Calculated properties

SevenNet-l3i5 (machine-learned potential) predicts that Sc2AsSb in Fd-3m has a shear modulus (Hill average) of 28.57 GPa, a Young's modulus (Hill average) of 75.43 GPa, a highest zone-centre vibration of the computed cell of 217.6 cm⁻¹, an energy relative to the P4/mmm order of -46.79 meV/atom, a Poisson's ratio (Hill average) of 0.320 and a longitudinal speed of sound in a polycrystal of 4.565 km/s.

MACE-MPA-0 (machine-learned potential) gives CaPdGa in P21/c a shear modulus (Hill average) of 21.78 GPa, a Young's modulus (Hill average) of 56.54 GPa, a Poisson's ratio (Hill average) of 0.298, a longitudinal speed of sound in a polycrystal of 3.683 km/s, a transverse speed of sound in a polycrystal of 1.976 km/s and an elastic Debye temperature of 236.4 K.

PBEsol predicts that Ag2ZnSiSeTe3 in Cm has a shear modulus (Hill average) of 16.68 GPa, a Young's modulus (Hill average) of 45.20 GPa, a Poisson's ratio (Hill average) of 0.355, a longitudinal speed of sound in a polycrystal of 3.576 km/s, a transverse speed of sound in a polycrystal of 1.697 km/s and an elastic Debye temperature of 188.0 K.

MACE-MPA-0 (machine-learned potential) predicts that ordered In₀.₈Al₀.₂P₀.₆As₀.₄ in I-4m2 has a shear modulus (Hill average) of 27.48 GPa, a Young's modulus (Hill average) of 72.34 GPa, an elastic constant C11 of 111.3 GPa, an elastic constant C12 of 31.75 GPa, an elastic constant C13 of 55.26 GPa and an elastic constant C33 of 83.65 GPa.

r²SCAN gives ReCo₂Si in Fm-3m (remark: doubtful) a shear modulus (Hill average) of 85.47 GPa, a Young's modulus (Hill average) of 230.0 GPa, an elastic constant C11 of 312.6 GPa, an elastic constant C12 of 216.0 GPa, an elastic constant C44 of 125.2 GPa and a Poisson's ratio (Hill average) of 0.346.

PET-OMat-S (machine-learned potential) gives BiTlSeTe in P-6m2 a shear modulus (Hill average) of 13.74 GPa, a Young's modulus (Hill average) of 35.99 GPa, an elastic constant C11 of 49.58 GPa, an elastic constant C12 of 22.08 GPa, an elastic constant C13 of 22.99 GPa and an elastic constant C33 of 47.61 GPa.

MACE-MPA-0 (machine-learned potential) gives SrLi₆Zn₄ in P-6m2 (in the SrMg₆Zn₄ lattice) a shear modulus (Hill average) of 9.41 GPa, a Young's modulus (Hill average) of 23.24 GPa, an elastic constant C11 of 25.95 GPa, an elastic constant C12 of 9.41 GPa, an elastic constant C13 of 8.78 GPa and an elastic constant C33 of 25.81 GPa.

MACE-MPA-0 (machine-learned potential) predicts that YTi2Co2 in I4/mmm has a shear modulus (Hill average) of 47.99 GPa, a Young's modulus (Hill average) of 127.1 GPa, an elastic constant C11 of 176.1 GPa, an elastic constant C12 of 101.7 GPa, an elastic constant C13 of 92.99 GPa and an elastic constant C33 of 161.3 GPa.

SevenNet-0 (machine-learned potential) gives CaPb₂O₅ in P-1 a shear modulus (Hill average) of 33.24 GPa, a Young's modulus (Hill average) of 89.14 GPa, a Poisson's ratio (Hill average) of 0.341, a longitudinal speed of sound in a polycrystal of 4.361 km/s, a transverse speed of sound in a polycrystal of 2.143 km/s and an elastic Debye temperature of 288.4 K.

r²SCAN predicts that SrMg₂Sb₂O₈ in P-3 has a shear modulus (Hill average) of 19.03 GPa, a Young's modulus (Hill average) of 52.43 GPa, an elastic constant C11 of 114.3 GPa, an elastic constant C12 of 64.68 GPa and an elastic constant C13 of 47.63 GPa.

SevenNet-0 (machine-learned potential) gives YCuPb in P6₃/mmc a shear modulus (Hill average) of 19.35 GPa, a Young's modulus (Hill average) of 52.90 GPa, an elastic constant C11 of 121.8 GPa, an elastic constant C12 of 80.30 GPa, an elastic constant C13 of 56.29 GPa and an elastic constant C33 of 56.50 GPa.

PET-OMat-S (machine-learned potential) gives ordered Sr₀.₂₅Ca₀.₇₅Mg in P4/mmm a shear modulus (Hill average) of 12.53 GPa, a Young's modulus (Hill average) of 31.64 GPa, an elastic constant C11 of 45.25 GPa, an elastic constant C12 of 2.83 GPa, an elastic constant C13 of 18.15 GPa and an elastic constant C33 of 30.81 GPa.

SevenNet-l3i5 (machine-learned potential) gives Sn3Ge12Si in R3m a shear modulus (Hill average) of 21.58 GPa, a Young's modulus (Hill average) of 57.22 GPa, an elastic constant C11 of 84.67 GPa, an elastic constant C12 of 40.40 GPa, an elastic constant C13 of 38.63 GPa and an elastic constant C33 of 87.53 GPa.

PET-OMat-S (machine-learned potential) predicts that SnTiVN4 in Cmc21 has a shear modulus (Hill average) of 98.17 GPa, a Young's modulus (Hill average) of 249.1 GPa, a Poisson's ratio (Hill average) of 0.269, a longitudinal speed of sound in a polycrystal of 7.089 km/s, a transverse speed of sound in a polycrystal of 3.987 km/s and an elastic Debye temperature of 603.0 K.

PET-OMat-S+D3(BJ) (machine-learned potential) gives Hg₆S₅Te in C2 a shear modulus (Hill average) of 12.76 GPa, a Young's modulus (Hill average) of 35.35 GPa, a Poisson's ratio (Hill average) of 0.385, a longitudinal speed of sound in a polycrystal of 3.004 km/s, a transverse speed of sound in a polycrystal of 1.300 km/s and an elastic Debye temperature of 145.2 K.

PET-OMat-S (machine-learned potential) gives Nb₄WB₆ in Cmmm a shear modulus (Hill average) of 181.2 GPa, a Young's modulus (Hill average) of 443.0 GPa, a Poisson's ratio (Hill average) of 0.222, a longitudinal speed of sound in a polycrystal of 7.649 km/s, a transverse speed of sound in a polycrystal of 4.570 km/s and an elastic Debye temperature of 681.4 K.

GFN1-xTB (tight binding) predicts that CSi₅ in R32 has a shear modulus (Hill average) of 53.74 GPa, a Young's modulus (Hill average) of 137.7 GPa, an elastic constant C11 of 182.1 GPa, an elastic constant C12 of 72.36 GPa, an elastic constant C13 of 58.95 GPa and an elastic constant C33 of 200.9 GPa.

PET-OMat-S (machine-learned potential) predicts that Sr₂TiRuO₆ in Fm-3m has a shear modulus (Hill average) of 92.90 GPa, a Young's modulus (Hill average) of 236.7 GPa, an elastic constant C11 of 314.2 GPa, an elastic constant C12 of 104.5 GPa, an elastic constant C44 of 85.68 GPa and a Poisson's ratio (Hill average) of 0.274.

SevenNet-l3i5 (machine-learned potential) gives Pd₂NiIn₄ in R-3m a shear modulus (Hill average) of 12.87 GPa, a Young's modulus (Hill average) of 36.70 GPa, an elastic constant C11 of 89.50 GPa, an elastic constant C12 of 79.40 GPa, an elastic constant C13 of 74.33 GPa and an elastic constant C33 of 111.9 GPa.

r²SCAN predicts that BaZnBiH in P3m1 has a shear modulus (Hill average) of 28.86 GPa, a Young's modulus (Hill average) of 70.00 GPa, an elastic constant C11 of 95.08 GPa, an elastic constant C12 of 23.88 GPa and an elastic constant C13 of 20.69 GPa.

PET-OMat-S (machine-learned potential) gives Co₄Pd₃ in I4/mmm a shear modulus (Hill average) of 75.86 GPa, a Young's modulus (Hill average) of 198.3 GPa, an elastic constant C11 of 295.8 GPa, an elastic constant C12 of 83.78 GPa, an elastic constant C13 of 137.8 GPa and an elastic constant C33 of 232.8 GPa.

PET-OMat-S (machine-learned potential) gives Cr3Ni5 in Cmmm a shear modulus (Hill average) of 95.23 GPa, a Young's modulus (Hill average) of 239.3 GPa, a Poisson's ratio (Hill average) of 0.257, a longitudinal speed of sound in a polycrystal of 5.903 km/s, a transverse speed of sound in a polycrystal of 3.377 km/s and an elastic Debye temperature of 499.7 K.

PET-OMat-S (machine-learned potential) gives MnFe₅Tl₄ in P4/mmm (remark: doubtful: it relaxed to a cell whose proportions differ from the given one's by over 8%) a shear modulus (Hill average) of 19.42 GPa, a Young's modulus (Hill average) of 53.04 GPa, an elastic constant C11 of 100.2 GPa, an elastic constant C12 of 56.70 GPa, an elastic constant C13 of 57.77 GPa and an elastic constant C33 of 66.53 GPa.

PET-OMat-S (machine-learned potential) gives Zr₂NbRh₂ in Immm a shear modulus (Hill average) of 38.35 GPa, a Young's modulus (Hill average) of 106.3 GPa, a Poisson's ratio (Hill average) of 0.386, a longitudinal speed of sound in a polycrystal of 4.964 km/s, a transverse speed of sound in a polycrystal of 2.141 km/s and an elastic Debye temperature of 269.4 K.

MACE-MPA-0 (machine-learned potential) predicts that Ta₂AgCo₃Ni₂ in Cmmm has a shear modulus (Hill average) of 100.9 GPa, a Young's modulus (Hill average) of 262.2 GPa, a Poisson's ratio (Hill average) of 0.299, a longitudinal speed of sound in a polycrystal of 5.377 km/s, a transverse speed of sound in a polycrystal of 2.879 km/s and an elastic Debye temperature of 406.9 K.

MACE-MPA-0 (machine-learned potential) predicts that Ca2Co2SiN in Immm has a shear modulus (Hill average) of 26.98 GPa, a Young's modulus (Hill average) of 72.17 GPa, a Poisson's ratio (Hill average) of 0.337, a longitudinal speed of sound in a polycrystal of 5.186 km/s, a transverse speed of sound in a polycrystal of 2.570 km/s and an elastic Debye temperature of 338.9 K.

SevenNet-0 (machine-learned potential) predicts that ordered Cd₀.₂Mg₀.₈O in I4/mmm has a shear modulus (Hill average) of 72.24 GPa, a Young's modulus (Hill average) of 187.3 GPa, an elastic constant C11 of 269.9 GPa, an elastic constant C12 of 95.55 GPa, an elastic constant C13 of 106.0 GPa and an elastic constant C33 of 229.1 GPa.

PET-OMat-S (machine-learned potential) predicts that Co₆CdHg₂Si₃ in Cmmm has a shear modulus (Hill average) of 67.88 GPa, a Young's modulus (Hill average) of 177.5 GPa, a Poisson's ratio (Hill average) of 0.307, a longitudinal speed of sound in a polycrystal of 4.908 km/s, a transverse speed of sound in a polycrystal of 2.587 km/s and an elastic Debye temperature of 366.4 K.

PET-OMat-S (machine-learned potential) predicts that Sc₃Ag₂In in P4/mmm (in the Sc₃Zn₂In lattice) has a shear modulus (Hill average) of 32.21 GPa, a Young's modulus (Hill average) of 86.67 GPa, an elastic constant C11 of 115.9 GPa, an elastic constant C12 of 78.40 GPa, an elastic constant C13 of 86.14 GPa and an elastic constant C33 of 107.1 GPa.

SevenNet-l3i5 (machine-learned potential) predicts that Fe₂Pt₃Pd₇ in C2/m (in the Fe₂Pt₃Ni₇ lattice) has a shear modulus (Hill average) of 136.0 GPa, a Young's modulus (Hill average) of 379.2 GPa, a Poisson's ratio (Hill average) of 0.394, a longitudinal speed of sound in a polycrystal of 6.912 km/s, a transverse speed of sound in a polycrystal of 2.889 km/s and an elastic Debye temperature of 422.1 K.

PET-OMAD-S (machine-learned potential) gives ordered ScZr₃As₀.₅P₁.₅ in Amm2 a shear modulus (Hill average) of 63.94 GPa, a Young's modulus (Hill average) of 163.6 GPa, a Poisson's ratio (Hill average) of 0.279, a longitudinal speed of sound in a polycrystal of 5.858 km/s, a transverse speed of sound in a polycrystal of 3.244 km/s and an elastic Debye temperature of 408.0 K.

PBEsol predicts that Bi₃O₄I in P4/mmm has a shear modulus (Hill average) of 35.80 GPa, a Young's modulus (Hill average) of 91.16 GPa, an elastic constant C11 of 145.2 GPa, an elastic constant C12 of 78.11 GPa and an elastic constant C13 of 34.89 GPa.